Q: What does DFT-LDA give for YCuS2O8 [Amm2]?
A: The enthalpy of formation is -2.1 eV/atom.

Q: What does r2SCAN meta-GGA give for cadmium zinc telluride (CdZn2Te3) [P63mc]?
A: The enthalpy of formation is -0.5 eV/atom.